{"formula": "Sc₅Bi₄Te", "sg": "I4/m", "xc": "r²SCAN+rVV10", "plasma energy ħω_p [eV]": 3.02, "root mean square (RMS) electron velocity on the Fermi surface [×10⁵ m/s]": 5.67, "ρλ [×10⁻¹⁶ Ω m²]": 31.1, "ħω_p,min [eV]": 3.00, "Drude plasma energy (maximum over directions) [eV]": 3.04, "ρλ along the most favorable axis [×10⁻¹⁶ Ω m²]": 30.0}